* orthorhombic CaCuO2 in Cmcm, orthorhombic: HSE06 with spin-orbit coupling where it matters, averaged at 300 K (remark: without spin-orbit coupling) ⟨m_h*⟩ (HSE06) 1.04 mₑ
* rhombohedral TaWO3F3 in R3m, rhombohedral: DFT (r2SCAN) largest atomic magnetic moment 0.63 μ_B, saturation magnetization 0.00 T, absolute DOS spin polarization at E_F 0.00 %, FM stabilisation energy against the most favourable competing order -63 meV per magnetic atom
* tetragonal yttrium diselenide in P4/nmm, tetragonal: vdW-DF-cx ρ 6.11 g/cm^3, D(E_F) 0.16 per eV per atom
* cubic ScAgSn in F-43m, cubic: SCAN ρ 6.76 g/cm^3, D(E_F) 0.09 per eV per atom
* MgCo2O4 in Cmcm: DFT (r2SCAN) calculated E_g 1.0 eV
* rhombohedral Zr6CCl12 in R-3, rhombohedral: DFT (r2SCAN) ΔE_f -2.0 eV per atom
* brannerite-type MgV2O6 in C2/m: r2SCAN+U ρ 3.66 g/cm^3
* tetragonal Rb2CdGeTe4 in I-42m, tetragonal: r2SCAN+rVV10 ΔE_f -0.7 eV per atom
* tetragonal TlZn2AuTe4 in I-42m, tetragonal, (114) face: DFT (r2SCAN) surface energy per unit area 0.2 J m⁻²
* hexagonal PdPt2 in P63/mmc, hexagonal: DFT (r2SCAN) calculated E_g 0.0 eV
* tetragonal CaAuSi3 in I4mm, tetragonal: DFT (r2SCAN) average volume per atom 18 Å³/atom
* LiGaO2 in Pmc21: hybrid DFT (HSE06) magnetic moment per atom 0.0 μB/atom
* Zr2SbN in P63/mmc: DFT (r2SCAN) calculated E_g 0.0 eV
* rhombohedral ZnBeSiO4 in R3, rhombohedral, (10-11) face: DFT (r2SCAN) surface energy per unit area 1.3 J m⁻²
* galena (PbS) in Fm-3m: DFT (r2SCAN) calculated minimum vertical gap between the valence and conduction bands 0.69 eV; vs observed: smallest direct gap = 0.41 eV (rocksalt, 300 K, direct)
* rhombohedral barium hafnium sulfide in R-3, rhombohedral, (01-12) face: DFT (r2SCAN) VBM depth below vacuum 5.5 eV